a-In-Zn-O (cation ratio In:Zn = 1:3), Zn atom (bonded to 4 O; 3.53 Å from the defect) at an O vacancy (charge +2; the missing O was bonded to 1 In and 3 Zn; nearest metals Zn at 2.1 Å, Zn at 2.1 Å, In at 2.5 Å, Zn at 2.8 Å and In at 3.3 Å) by r2SCAN meta-GGA (remark: such values missed their lab check; a learned potential made the glass) -> quadrupole coupling C_Q of ⁶⁷Zn -15.1 MHz, field-gradient asymmetry η 0.49
Ca/Hf co-substituted wurtzite AlN with cation-site fractions of 16.7% Ca and 16.7% Hf, uniform switching path through layered-hexagonal, (0001) film, ε_biax = 0%, one quasirandom Al32Ca8Hf8N48 cell by r2SCAN meta-GGA (remark: not checked against measurements) -> switching barrier 320.4 meV per formula unit, energy of the reversed state relative to the start, with the dopants left in place -14.2 meV per formula unit, spontaneous polarization (half the charge switched along c) 112.4 μC/cm²
pristine Mo(110), Mo atom (bonded to 4 N, and to 2 Mo of the surface) of intact adsorbed Mo(NtBu)2(NMe2)2, coverage 0.65 × 10¹⁴ cm⁻² by RPBE ΔSCF on r2SCAN+rVV10 geometries (remark: its lab check passed, but had no case like this; at best metastable, as a reacted form is lower; less sure for a transition metal in a compound) -> core-level Mo 3d5/2 binding energy (from the Fermi level, calibrated to one measured line) 228.17 eV, core-level Mo 3d5/2 binding-energy shift (relative to the substrate's own line) 0.28 eV
SiH3N(CH3)2 on the Si-terminated (112) surface of tetragonal WSi2 bearing 4.8 CH3 species per nm², 1.24 nm² surface supercell by optB88-vdW//rev-vdW-DF2 (remark: the same calculation in rev-vdW-DF2 missed its lab check on clean surfaces; it binds differently on the clean surface) -> change in adsorption energy from the clean surface (positive if weaker) 0.90 eV
nitrogen on the oxygen site near the interface of a-HfO2 on a-InGaZn4O7, 0.2 Å from interface 2 in a-InGaZn4O7, coordinated by 2 Hf and 1 Zn by TASK (remark: one site in one model; a metastable level in HSE06; the same calculation in HSE06 missed its lab check) -> transition level above valence band of amorphous InGaZn4O7 (+2/+1) 1.22 eV
alpha-aluminum oxide, chromium-for-aluminum substitution, charge +1, spin 1, about C1 symmetry, nucleus: Al with 6 O at 1.83 to 2.02 Å, 2.83 Å from the atom with the most spin by DD-PBE0 on HSE06 geometries -> net spin on the atom (in its Voronoi cell) 0.001 electrons
holmium-doped HfO2 in the polar Pca2_1 phase, Ho on 6.25% of cation sites with compensating V_O on 1.56% of O sites, mechanically free, single SQS configuration Hf30Ho2O63, uniform polarization flip, spacer layers turn polar and polar layers turn into spacers by r2SCAN+rVV10 (remark: this method missed its lab check; another path to the same state is lower; real films switch at far lower fields) -> intrinsic coercive field from the path's steepest slope (forward) 17.5 MV/cm, intrinsic coercive field from the path's steepest slope (backward) 15.0 MV/cm
otherwise bare GaSb(110), reaction H2(g) + Cl* → H* + HCl(g) (exchange with a surface group; the molecule's H atom bonds to the surface group's Cl atom, and the rest of the molecule stays on the surface) at a surface Ga atom, co-adsorbed H on an adjacent Sb, slab supercell with 1.58 nm² surface area per side by transition-state theory on HSE06-D3(BJ)//r2SCAN+rVV10 (remark: not checked against measurements; the products lie above the transition state) -> log10 of the rate of crossing the barrier in s⁻¹ (from the gas at 1 Torr, per free site, 400 °C) -2.7, log10 of the rate of crossing the barrier in s⁻¹ (from the gas at 1 Torr, per free site, 550 °C) -1.6, log10 of the rate of crossing the barrier in s⁻¹ (from the gas at 1 Torr, per free site, 700 °C) -0.8
amorphous multicomponent oxide with In, Ga and Zn cations in a mole ratio of 1:1:2, O atom (bonded to 1 Ga and 2 Zn at 1.82 to 1.93 Å), quenched sample no. 7, free of defects by LAK on r2SCAN geometries (remark: such values missed their lab check; a learned potential made the glass) -> quadrupole coupling C_Q of ¹⁷O 4.79 MHz
a-Ga-Zn-O (cation ratio Ga:Zn = 5:1), hydroxyl's O at interstitial H (charge +1) by r2SCAN with a full core hole (remark: such values missed their lab check; a learned potential made the glass; some sites include a lasting rearrangement of the glass) -> centroid of the O K-edge absorption (over 528 to 548 eV, with 1 eV broadening, calibrated to ZnO's measured peak, mean over the 3 sites where it's bonded to 2 Ga and 1 Zn) 539.39 eV, centroid of the O K-edge absorption (over 528 to 548 eV, with 1 eV broadening, calibrated to ZnO's measured peak, mean over the 4 sites where it's bonded to 1 Ga and 1 Zn) 539.46 eV, shift of the onset of the O K-edge absorption (relative to the same atom without the defect, mean over 33 sites) 1.80 eV, shift of the onset of the O K-edge absorption (relative to the same atom without the defect, lowest of 33 sites) 0.83 eV, shift of the onset of the O K-edge absorption (relative to the same atom without the defect, highest of 33 sites) 3.08 eV, scatter (1σ) of the shift of the onset of the O K-edge absorption (over 33 sites) 0.51 eV
VO(OH)2–OVO(OH)2 + H3O⁺(aq) (V–O acid hydrolysis, V2O5 cluster model), explicit solvation by 3 extra waters, 1 molar etchant, hydrolytic mechanism by PBE0-D3(BJ)/SMD//B3LYP-D4 (remark: this method missed its lab check; includes the metal's uptake of water; the metal may hold too few waters; forms with a further bridge, which can be much lower, were left out) -> Gibbs energy of the reactant complex relative to the separated reactants (25 °C) 51.0 kJ/mol, Gibbs energy of the product complex relative to the separated reactants (25 °C) 72.1 kJ/mol
tantalum monocarbide [No. 225], vacancy-mediated yttrium diffusion, substitutional on the Ta site, paired with V_Ta by optB86b-vdW on r2SCAN geometries (remark: the same calculation in r2SCAN missed its lab check) -> activation energy of diffusion at a fixed vacancy concentration 5.50 eV
the reaction SiH3N(CH3)2* → N(CH3)2* + SiH3* on Si-terminated TaSi2(10-12) precovered with 7.9 CH3O per nm², 1.53 nm² cell by harmonic transition-state theory on r2SCAN+rVV10//rev-vdW-DF2 (remark: the same calculation in rev-vdW-DF2 missed its lab check on clean surfaces' barriers; the layer has a lower arrangement that the search missed; the surface itself rearranges; counts from the reactant's rearranged layer; the top may be too high, as its layer is in a higher form than the reactant's; the search may have missed a lower arrangement of the layer; may include a further rebuilding of the surface; only an estimate, as no saddle converged; may be too fast, as any rise to the separated fragments isn't counted) -> log10 of the reaction probability per collision from the gas (300 °C, if the layer doesn't block it) -13.6
rutile titania, ruthenium-for-titanium substitution, N↑ − N↓ equivalent to 1 μB at q = +3 and 2 μB at q = +2 by DD-r2SCAN + one-dimensional multiphonon theory with HSE06 coupling (remark: depends on the cell's size; the host also self-traps holes; from an extrapolated curve; such values missed their lab check badly, and real capture can be far faster) -> direct multiphonon capture cross-section at 300 K (hole capture at charge +2) 1.8e-16 cm²
pristine Ta(110), C atom (in C6H18N3Si; bonded to 3 H and N; 5.1 Å above the adsorbate-free surface's top heavy atom; one of 5 alike) of reacted SiH(NMe2)3 (split into C6H18N3Si (on Ta) and H (on Ta)), coverage 0.81 × 10¹⁴ cm⁻² by RPBE ΔSCF on r2SCAN+rVV10 geometries (remark: its lab check passed, but had no case like this; other products may be lower; the hole is probably overscreened in this small cell; a charge-transfer final state, so the main line may lie higher) -> core-level C 1s binding energy (from the Fermi level, calibrated to one measured line) 286.26 eV
O-terminated TiN(111) (O in all next-layer N positions) with H on one O in three, reaction O-H* + InMe3 → O-InMe2* + CH4 (first ligand exchange), surface cell area 0.93 nm² by r2SCAN+rVV10 (remark: not checked against measurements) -> adsorption energy before reaction (negative if bound) -1.28 eV, reaction energy (from the separated reactants to the separated products) -2.03 eV, reaction energy (from the separated reactants to the adsorbed products, before desorption) -2.26 eV, desorption energy of the gaseous product 0.24 eV